With PBEsol ΔSCF on r2SCAN+rVV10 geometries, we obtain for an O atom (in ClMoO2; bonded to Mo) of the adsorbed product of the step MoO2Cl2 → MoO2Cl* + Cl* on clean wurtzite ZnO(10$\bar{1}$0) (surface concentration Γ = 0.75 nm⁻²) (remark: not checked against measurements; the product may have lower forms; less sure, as electrons probably drifted into a level that the hole pulls down) a chemical shift ΔE$_{b}$ of the oxygen 1s binding energy relative to oxygen bonded to molybdenum in MoO$_{2}$Cl$_{2}$ vapour of -1.98 eV.
With PBEsol ΔSCF on r2SCAN geometries, we obtain for the P–O complex (P$_\text{N}$–O$_\text{N}$) in hexagonal GaN (charge +1, atom: O with 4 Ga at 2.01 to 2.03 Å, part of the defect) (remark: such values missed their lab check) a ΔE$_{B}$(O 1s) relative to O_N (q = +1) of -0.05 eV.
With LAK ΔSCF on r2SCAN geometries, we obtain for an O atom (neighbours Zn at 1.93 Å (which has 5 O), Zn at 1.95 Å (4 O), Zn at 1.97 Å (4 O)) in amorphous 2:1:2 indium-gallium-zinc oxide (non-defective cell, melt-quench realization 4) (remark: not checked against measurements; a learned potential made the glass) an E$_{B}$(O 1s) − ⟨E$_{B}$(O 1s, defect-free film)⟩ of 0.04 eV.
Calculations on an O atom (bonded to 2 Si of the surface) of reacted RuO4 (split into O3Ru (on Ge and Si) and O (on Si)) on Si$_{0.5}$Ge$_{0.5}$(100)(2×1) surface with one hydrogen atom bonded to each end of every dimer (surface concentration Γ = 0.82 nm⁻²) with PBEsol ΔSCF on r2SCAN+rVV10 geometries (remark: not checked against measurements; one random arrangement of the alloy; other products may be lower) yield a chemical shift ΔE$_{b}$ of the oxygen 1s binding energy relative to oxygen bonded to ruthenium in RuO$_{4}$ vapour of -3.59 eV.
Calculations on an O atom (of a hydroxyl; neighbours Ga at 1.89 Å (which has 4 O), In at 2.13 Å (5 O); H at 0.977 Å; 0.98 Å from the defect) at interstitial H (charge -1; as a hydroxyl; nearest metals Ga at 2.4 Å, In at 2.6 Å, In at 2.7 Å, Zn at 3.3 Å and In at 3.6 Å) in amorphous 3:1:2 indium-gallium-zinc oxide with LAK ΔSCF on r2SCAN geometries (remark: a learned potential made the glass; it may ionize in a larger cell; metals trap two of the electrons, and in HSE06 such forms are almost never as stable as charge +1; without the cell's charged background, about 0.2 eV higher per unit of positive charge) yield an E$_{B}$(O 1s) − ⟨E$_{B}$(O 1s, defect-free film)⟩ of 1.63 eV.
Calculations on the O–B complex (O$_\text{C}$–B$_\text{Si}$) in 4H-SiC (4H polytype, charge +1, on the Si site with 4 C at 1.88 to 1.89 Å and the C site with 4 Si at 1.88 to 1.90 Å, atom: O with 3 Si at 1.84 to 1.85 Å, part of the defect) with PBEsol ΔSCF on r2SCAN geometries (remark: such values missed their lab check) yield a ΔE$_{B}$(O 1s) relative to O_C (q = +2) of -0.69 eV.
Calculations on an O atom (neighbours Ga at 1.80 Å (which has 4 O), Ga at 1.92 Å (5 O), In at 2.05 Å (6 O); 3.41 Å from the defect) at an O vacancy (charge +2; the missing O was bonded to 2 Ga and 1 Zn; nearest metals Ga at 2.3 Å, Zn at 2.6 Å, Ga at 3.0 Å, Ga at 3.4 Å and Zn at 3.4 Å) in amorphous InGaZnO4 with r2SCAN ΔSCF (remark: not checked against measurements; a learned potential made the glass; without the cell's charged background, about 0.2 eV higher per unit of positive charge) yield an E$_{B}$(O 1s) − ⟨E$_{B}$(O 1s, defect-free film)⟩ of -0.37 eV.
Calculations on an O atom (bonded to 1 H at 0.95 Å and 1 Al at 1.72 Å with an angle of 125°; 0.9 Å into the amorphous Al2O3 from the interface) in a stack of amorphous Al2O3 on monolayer MoS2 with HSE06 ΔSCF on HSE06+D3(BJ) geometries (remark: atoms' shifts narrowly missed their lab check; one small model of the interface) yield a ΔE$_{B}$(O 1s) referenced to the average line position inside the a-Al$_{2}$O$_{3}$ layer of 0.78 eV.
Calculations on an O atom (neighbours Ga at 1.83 Å (which has 4 O), Ga at 1.91 Å (4 O), Zn at 2.02 Å (4 O); 2.09 Å from the defect) at an O vacancy holding one H (charge +1; as H on metal; the missing O was bonded to 1 In, 2 Ga and 1 Zn; nearest metals Ga at 1.8 Å, Ga at 2.1 Å, In at 2.2 Å, Zn at 2.4 Å and Zn at 3.6 Å) in amorphous 1:2:1 indium-gallium-zinc oxide with r2SCAN ΔSCF (remark: not checked against measurements; a learned potential made the glass; without the cell's charged background, about 0.2 eV higher per unit of positive charge) yield an E$_{B}$(O 1s) − ⟨E$_{B}$(O 1s, defect-free film)⟩ of -0.01 eV.
Calculations on an O atom (bonded to 3 Hf at 2.00 to 2.18 Å; 4.3 Å into the monoclinic HfO2(010) from the electrode's outer plane) in a stack of monoclinic HfO2(010) between TiN(001) electrodes with 3.7 more O per nm² with PBEsol ΔSCF on r2SCAN geometries (remark: atoms' shifts narrowly missed their lab check; one small model of the interface; the shift's zero is unsure by a few tenths of an eV) yield a core-level shift (CLS) of O 1s from its mean binding energy in (010)-oriented monoclinic HfO$_{2}$ between 3 and 5.5 Å from the metal of -0.29 eV, an initial-state O 1s CLS vs. the mean line in m-HfO$_{2}$(010) 3–5.5 Å from the metal of -0.33 eV and a final-state component of ΔE$_{B}$(O 1s) relative to the average over sites 3–5.5 Å from the metal in monoclinic HfO$_{2}$(010) of 0.04 eV.
With r2SCAN ΔSCF, we obtain for an O atom (neighbours In at 2.08 Å (which has 6 O), In at 2.16 Å (5 O), In at 2.26 Å (5 O), In at 2.26 Å (6 O)) in amorphous 2:1:1 indium-gallium-zinc oxide (non-defective cell, melt-quench realization 3) (remark: not checked against measurements; a learned potential made the glass) an E$_{B}$(O 1s) − ⟨E$_{B}$(O 1s, defect-free film)⟩ of 0.16 eV.
Calculations on an O atom (bonded to C; O-C 1.14 Å; one of 2 alike) of intact adsorbed Co(CO)3(NO) on bare NiSi(010), in the setting Pnma, whose b is the shortest axis (coverage 0.89 per nm²) with RPBE ΔSCF on r2SCAN+rVV10 geometries (remark: not checked against measurements; the thin slab distorts; the surface is metastable, as it has a lower form; partly dissociated, with a bond stretched by over 18%; a bond of the surface opens) yield an O 1s BE shift (after adding the work function of the surface without adsorbates, reference: O attached to C in Co(CO)$_{3}$(NO) vapor) of -2.66 eV.
Calculations on an O atom (neighbours Zn at 1.97 Å (which has 4 O), Zn at 2.05 Å (6 O), In at 2.08 Å (6 O), In at 2.09 Å (5 O)) in amorphous 2:3:1 indium-gallium-zinc oxide (non-defective cell, melt-quench realization 1) with LAK ΔSCF on r2SCAN geometries (remark: not checked against measurements; a learned potential made the glass) yield an E$_{B}$(O 1s) − ⟨E$_{B}$(O 1s, defect-free film)⟩ of -0.57 eV.
With r2SCAN ΔSCF on HSE06 geometries, we obtain for an O atom (bonded to 4 Hf at 2.11 to 2.52 Å; 2.5 Å from the defect's centre; 2.6 Å into the monoclinic HfO2 from the interface) at an O vacancy (charge 0; 1.5 Å into the monoclinic HfO2 from the interface) in a stack of monoclinic HfO2(001) on amorphous SiO2 (remark: atoms' shifts narrowly missed their lab check; one small model of the interface) an O 1s BE shift vs. the mean BE inside defect-free m-HfO$_{2}$ of 0.29 eV.
Calculations on a Hg-on-Si substitution (Hg$_\text{Si}$) in α-quartz SiO$_{2}$ (charge -2, atom: O with 1 Si at 1.57 Å and 1 Hg at 2.13 Å, 2.1 Å from the defect) with r2SCAN ΔSCF (remark: such values missed their lab check) yield an O 1s BE shift vs. pristine crystal of -4.11 eV, an initial-state component of the oxygen 1s XPS chemical shift, referenced to the defect-free host of -3.13 eV and a core-hole screening component of the oxygen 1s XPS chemical shift vs. the defect-free crystal of -0.98 eV.
With HSE06 ΔSCF on r2SCAN geometries, we obtain for the O–Ga complex (O$_\text{i}$–Ga$_\text{Al}$) in α-Al$_{2}$O$_{3}$ (R$\bar{3}$c, #167) (charge -2, atom: O with 4 Al at 1.87 to 1.92 Å and 4 O at 2.14 to 2.43 Å, part of the defect) (remark: such values missed their lab check) an O 1s BE shift vs. pristine crystal of -2.09 eV.
Calculations on an O atom (in C2CoNO3; bonded to N) of reacted Co(CO)3(NO) (split into C2CoNO3 (on Rh) and CO (on Rh)) on clean Rh(111) (surface concentration Γ = 1.01 nm⁻²) with RPBE ΔSCF on r2SCAN+rVV10 geometries (remark: not checked against measurements; other products may be lower; a charge-transfer final state, so the main line may lie higher) yield an O 1s BE shift (after adding the work function of the surface without adsorbates, reference: O attached to N in Co(CO)$_{3}$(NO) vapor) of -2.85 eV.
With PBEsol ΔSCF on HSE06 geometries, we obtain for an O atom (bonded to 3 Al at 1.78 to 1.84 Å; 4.6 Å from the defect's centre; 3.6 Å into the amorphous Al2O3 from the interface) at an O vacancy (charge +2; 5.4 Å into the amorphous Al2O3 from the interface) in a stack of amorphous Al$_{2}$O$_{3}$ layer on beta-Ga$_{2}$O$_{3}$($\bar{2}$01) (remark: atoms' shifts narrowly missed their lab check; one small model of the interface; the glass has partly ordered; includes a wider rearrangement of the stack; atoms move off their sites) a XPS binding-energy shift of O 1s from the same atom's defect-free value of 1.30 eV, an initial-state O 1s binding energy shift relative to the same atom in the defect-free structure of 1.24 eV and a final-state term of ΔE$_{B}$(O 1s) relative to the same atom in the defect-free model of 0.06 eV.
With PBEsol ΔSCF on r2SCAN+rVV10 geometries, we obtain for an O atom (in CO; bonded to C) of reacted COS (split into CO (on Ir) and S (on Ir)) on Ir(111), with a quarter layer of O in fcc hollows (2×2) (coverage 0.98 per nm²) (remark: not checked against measurements; other products may be lower) an O 1s BE shift (after adding the work function of the surface without adsorbates, reference: O attached to C in COS vapor) of -2.48 eV.
Calculations on an O atom (bonded to 1 H at 0.98 Å, 1 Zn at 2.09 Å and 2 In at 2.23 to 2.26 Å; bonded to the added H; 2.5 Å into the amorphous InGaZnO4 from the interface) at a Ga vacancy with added H (charge -2; 2.9 Å into the amorphous InGaZnO4 from the interface) in a stack of amorphous SiO$_{2}$ film on amorphous InGaZnO$_{4}$ with HSE06 ΔSCF (remark: atoms' shifts narrowly missed their lab check; one small model of the interface; includes a wider rearrangement of the stack) yield an O 1s CLS vs. mean BE inside defect-free a-InGaZnO$_{4}$ of 0.50 eV.
Calculations on an O atom (bonded to 3 Hf at 2.00 to 2.21 Å; 0.3 Å from the defect's centre; 4.3 Å into the amorphous HfO2 from the interface) at an O vacancy (charge +2; 4.4 Å into the amorphous HfO2 from the interface) in a stack of amorphous HfO$_{2}$ film on amorphous In$_{3}$GaZn$_{2}$O$_{8}$ with r2SCAN ΔSCF on HSE06 geometries (remark: atoms' shifts narrowly missed their lab check; one small model of the interface; includes a wider rearrangement of the stack; atoms move off their sites; the defect has rebonded away from its first site) yield a XPS binding-energy shift of O 1s from the same atom's defect-free value of 0.52 eV.
Calculations on an O atom (bonded to 2 W at 2.10 to 2.23 Å and 2 Hf at 2.19 to 2.40 Å; 1.6 Å into the orthorhombic Hf0.5Zr0.5O2 from the electrode's outer plane that the polarization points away from) in a stack of W(001)/orthorhombic Hf$_{0.5}$Zr$_{0.5}$O$_{2}$/W(001) stack with 6.0 extra O atoms per nm² with LAK ΔSCF on r2SCAN geometries (remark: atoms' shifts narrowly missed their lab check; one small model of the interface; the stack has a lower, rebuilt form; the shift's zero is unsure by a few tenths of an eV) yield an O 1s core-level shift (CLS) from the BE averaged over sites in orthorhombic Hf$_{0.5}$Zr$_{0.5}$O$_{2}$ between 3 and 5.5 Å from the metal of -0.58 eV.
Calculations on an O atom (bonded to 1 Al at 1.84 Å, 1 Hf at 1.95 Å and 1 Ti at 2.07 Å; 1.3 Å outside the electrode's outer plane) in a stack of HfO$_{2}$ (amorphous) contacted on both sides by Ti$_{3}$AlC(001) with PBEsol ΔSCF on r2SCAN geometries (remark: atoms' shifts narrowly missed their lab check; one small model of the interface; the stack's own moments are left out; the shift's zero is unsure by a few tenths of an eV) yield a ΔE$_{B}$(O 1s) relative to the a-HfO$_{2}$ average taken 3–5.5 Å from the metal electrode of -0.54 eV, an initial-state term of ΔE$_{B}$(O 1s) relative to the mean E$_{B}$ at 3–5.5 Å from the metal in the a-HfO$_{2}$ of -0.24 eV and a final-state contribution to the O 1s core-level shift relative to the mean line in amorphous HfO$_{2}$ 3 to 5.5 Å from the metal of -0.30 eV.
Calculations on an O atom (neighbours Ga at 1.84 Å (which has 5 O), In at 2.10 Å (5 O), In at 2.14 Å (6 O)) in amorphous In-Ga-O with In:Ga = 1:1 (non-defective cell, melt-quench realization 2) with HSE06 ΔSCF on r2SCAN geometries (remark: not checked against measurements; a learned potential made the glass) yield an E$_{B}$(O 1s) − ⟨E$_{B}$(O 1s, defect-free film)⟩ of 0.11 eV.